Q: What does rev-vdW-DF2 give for an ordered monolayer of the carboxylic acid C12H24O2 (R-COOH → RCOO* + ½ H2, R = undecyl) on clean copper (111) surface (5.21 molecules per nm², 2 per cell) (remark: this kind of calculation missed its lab check; such changes were mostly too negative)?
A: The work function shift ΔΦ on coating is -1.02 eV.

Q: What does r2SCAN give for Pt$_{3}$Ge (I4/mcm) (r2SCAN structure) (remark: the lattice has imaginary phonons at 295 K in one or more functionals)?
A: The ρλ along the a axis at constant λ is 56.1 ×10⁻¹⁶ Ω m², the ρλ along the c axis at constant λ is 61.0 ×10⁻¹⁶ Ω m² and the ρλ product (constant mean free path, from the direction-averaged conductivity) is 57.6 ×10⁻¹⁶ Ω m².

Task: estimate the ωB97M-V//ωB97X-D3(BJ) result for gaseous MoCp(OMe)2⁺ (singlet, cation of: (cyclopentadienyl)dimethoxomolybdenum).
Answer: singlet–triplet electronic energy gap (E$_{T}$ − E$_{S}$) 0.36 eV

Task: estimate the r2SCAN+rVV10 result for the reaction SiH4(g) → SiH3* + H* (dissociative adsorption; SiH3 goes to the C atom and H to the Si atom) at two bonded surface atoms (bare Si and bare C) on 4H-SiC(11$\bar{2}$0) that is otherwise covered with H (1.07 nm² cell).
Answer: R(Si-C) in the transition-state geometry, new bond 2.69 Å, R(H-Si) in the transition-state geometry, new bond 1.70 Å, TS bond length of the Si–H bond that is cleaved 1.62 Å and minimum possible magnitude of the imaginary frequency at the saddle point 174 cm⁻¹

Q: What does RPBE//rev-vdW-DF2 give for SiH(a) → H(a) + Si(a) on the Ru(0001) surface predosed with fluorine to a coverage of 11.8 atoms/nm² (1.02 nm² cell) (remark: only an estimate, as no saddle converged)?
A: The reverse barrier referenced to the products adsorbed separately is 0.43 eV and the change in transition-state energy from the clean surface, with both energies relative to the gas is 2.12 eV.

Task: estimate the r2SCAN+rVV10 with HSE06 band edges result for an interstitial arsenic atom in zinc-blende indium phosphide (F$\bar{4}$3m) (remark: a lower state may be missing; a charge may not be stable; the guest may have taken a host atom's site).
Answer: ε(2+/+) − E$_{v}$ 0.26 eV and E$_{c}$ − ε(2+/+) 1.16 eV

Task: estimate the ωB97M-V/SMD//B3LYP-D4 result for TS1 for Ge-Sn hydrolysis of Ge(OH)$_{3}$-SnH$_{3}$ (GeSn cluster model) in water (3 further explicit waters, in pure water, associative path; at this point: Ge-O forms and 2 H transfers).
Answer: Wiberg bond index of the Ge–Sn bond to the leaving group 0.87, IAO-derived charge of the germanium center 1.25 e, net atomic charge of the leaving Sn from IAO population analysis 0.51 e and Wiberg bond index of the forming Ge–O bond 0.46

Q: What does ωB97X-D3(BJ) give for gaseous CoOCl⁺ (quartet, cation of: chlorooxocobalt) (remark: a ground state's spin is unsure)?
A: The Hirshfeld charge of the cobalt atom is 0.84 e, the Hirshfeld charge of the oxygen atom is 0.01 e, the Hirshfeld charge of the chlorine atom is 0.15 e, the Hirshfeld spin population on the Co atom is 2.06, the Hirshfeld spin population on the O atom is 0.91 and the Hirshfeld spin population on the Cl atom is 0.02.

Task: estimate the transition-state theory on PBE0-D3(BJ) result for the gas-phase reaction SnH3(nPr) → SnH2 + C3H8 (remark: not checked against measurements).
Answer: log10 of the HPL rate constant k∞ in s⁻¹ at 200 °C -10.4, log10 of the HPL rate constant k∞ in s⁻¹ at 300 °C -6.2 and log10 of the HPL rate constant k∞ in s⁻¹ at 400 °C -3.2

Task: estimate the RPBE//rev-vdW-DF2 result for an adlayer of atomic Si on Mo/Si-terminated tetragonal MoSi2(110) (1.25 nm² cell) (remark: not checked against measurements).
Answer: ΔE$_{f}$ per adsorbate at 0.8 nm^-2 vs. SiH$_{4}$(g) and H$_{2}$(g), mean -0.25 eV, ΔE$_{f}$ per adsorbate at 2.4 nm^-2 vs. SiH$_{4}$(g) and H$_{2}$(g), mean -0.27 eV, ΔE$_{f}$ per adsorbate at 11.2 nm^-2 vs. SiH$_{4}$(g) and H$_{2}$(g), mean -0.16 eV and ΔE$_{f}$ per adsorbate at 13.6 nm^-2 vs. SiH$_{4}$(g) and H$_{2}$(g), mean -0.15 eV

Q: What does rev-vdW-DF2 give for substitutional defect Sn_Se in an unsupported InSe sheet one monolayer thick (remark: such values missed their lab check)?
A: The ε(2+/+) − E$_{v}$ is -0.69 eV, the E$_{c}$ − ε(2+/+) is 2.15 eV, the ε(+2/+1) vs. vacuum is -6.85 eV, the ε(+/0) − E$_{v}$ is 0.06 eV, the E$_{c}$ − ε(+/0) is 1.41 eV and the ε(+1/0) vs. vacuum is -6.10 eV.

Q: What does PBE0-D3(BJ)//ωB97X-D3(BJ) give for the gas-phase dissociative electron attachment e⁻ + nHexNH2 → CH3CH2CH2CH2CH2CH2 + NH2⁻ (parent molecule: hexylamine) (remark: not checked against measurements)?
A: The thermodynamic threshold (T = 0 K) is 2.97 eV.

Task: estimate the harmonic transition-state theory on RPBE//rev-vdW-DF2 result for RhCl(PF$_{3}$)* → RhCl* + PF$_{3}$* on Rh(111).
Answer: decadic logarithm of the forward rate coefficient in s⁻¹ at 200 °C 7.3, decadic logarithm of the forward rate coefficient in s⁻¹ at 300 °C 8.3, decadic logarithm of the forward rate coefficient in s⁻¹ at 400 °C 9.0 and log10 of the reverse rate constant in s⁻¹ at 300 °C, per site at unit coverages 9.3

Task: estimate the detailed balance with unit sticking on rev-vdW-DF2 result for atomic Br adsorbed on N-terminated ε-TaN(10-11) (remark: this method missed its lab check on binding energies).
Answer: lg(k$_{des}$/s⁻¹) at T = 200 °C -31.3, lg(k$_{des}$/s⁻¹) at T = 300 °C -23.4 and lg(k$_{des}$/s⁻¹) at T = 400 °C -17.8

Task: estimate the PBEsol on HSE06 geometries result for the model's only Si atom bonded to three C and one H in the 4H-SiC in a stack of SiO2 on the polar faces of 4H-SiC (remark: atoms' shifts narrowly missed their lab check; one small model of the interface; the frozen core made Si's shifts 12% too large in test molecules).
Answer: initial-state Si 2p binding-energy shift (relative to the mean line inside the 4H-SiC) -0.48 eV

Task: estimate the LAK on r2SCAN geometries result for an O atom (bonded to 3 Ga; 2.87 Å from the defect) at an O vacancy (charge +2; the missing O was bonded to 1 In and 2 Ga; nearest metals In at 2.3 Å, Ga at 2.5 Å, Zn at 2.9 Å, Ga at 3.1 Å and Ga at 3.5 Å) in low-density amorphous structure of InGaZnO$_{4}$ at 5.53 grams per cubic centimetre (remark: such values missed their lab check; a learned potential made the glass).
Answer: electric quadrupole coupling constant C_Q of the O-17 nucleus 4.26 MHz